crystal	symmetry	system	theory	remark	result
c-Si	-	sulfur–bismuth defect pair (S_Si–Bi_Si), N↑ − N↓ equivalent to 0 μB at q = +1 and 1 μB at q = 0	HSE	it has rearranged away from the named sites; such values missed their lab check	emission width at 0 K (hole capture at charge 0) 0.08 eV
4H-SiC	P63mc	Ga on Si's site next to interstitial H, on the quasi-cubic site of Si, net spin 1 μB at charge -1 and 0 μB at charge -2	r²SCAN	one charge is never the lowest (negative U); the pair isn't bound at some charges; such values missed their lab check	emission width at 0 K (electron capture at charge -1) 0.52 eV; emission width at 0 K (hole capture at charge -2) 0.43 eV
monoclinic HfO2	P2_1/c	iron interstitial (Fe_i), N↑ − N↓ equivalent to 4 μB at q = +2 and 3 μB at q = +1	r²SCAN	the spin is unsure; a lower electronic state was found; such values missed their lab check	emission width at 0 K (electron capture at charge +2) 0.48 eV
wurtzite AlN	P63mc	Cr on Al's site, net spin 3 μB at charge 0 and 4 μB at charge -1	HSE	such values missed their lab check	emission width at 0 K (electron capture at charge 0) 0.60 eV; emission width at 0 K (hole capture at charge -1) 0.59 eV
monoclinic Ga2O3	-	oxygen self-interstitial (O_i), N↑ − N↓ equivalent to 1 μB at q = +1 and 0 μB at q = 0	HSE	such values missed their lab check	emission width at 0 K (electron capture at charge +1) 0.60 eV